First-principles data

1. trigonal CdHgZn2S4 (space group P3m1), (11-20) slab, 4.0 Å thin film: GLLB-SC calculated Eg (direct) 3.795 eV
2. C15 ZrMo2 (space group Fd-3m), substitutional vanadium on the Mo site, substituted fraction x = 1/16: DFT (PBE) (remark: doubtful: it includes the strain energy of another functional's geometry) substitutional energy -0.04 eV
3. monoclinic MgZn3O4 (space group Pm): DFT (r2SCAN) formation energy per atom -1.97 eV per atom
4. monoclinic In3Al2AsSb4 (space group Cm), neutral Al-on-In antisite (Al_In) (site 3 of 3), 30-atom supercell, elemental reference states: PET-OMAD-S (machine-learned potential) formation energy E_f -0.10 eV